Al4MgSe8Zn (F-43m) by PBE => theoretical electronic band gap 1.49 eV
Ge2NiRu (P2_1/m), -1.2% isotropic strain within the (001) plane by LDA => mean atomic volume 13.6 Å3/atom
Ni4ZnZr (F-43m), +1.6% [001] uniaxial strain by SevenNet-0 (machine-learned potential) => mean atomic volume 13.0 Å3/atom
B2NP (R3m) by PBE => theoretical electronic band gap 0.34 eV
Bi2Br2SbTa (P-6m2), at the lattice parameters of SbTaBi2Cl2 by PBE+D3(BJ) => DOS within ~0.2 eV of E_F 0.462 states/eV per atom
BiK2NbO6 (Fm-3m) by r2SCAN => average electron effective mass 0.24 mₑ
As2BiCl2Li3 (Fmm2), under 3 GPa by PW91 (remark: doubtful) => DOS within ~0.2 eV of E_F 0.231 states/eV per atom
In2KP2Y (Pmm2), under 3 GPa by PBE => length of lattice vector a 3.845 Å, b lattice parameter 4.012 Å, length of lattice vector c 9.829 Å, density 4.595 g cm⁻³, mean NN distance 2.729 Å, mean distance between the P site and its first-shell neighbors 2.947 Å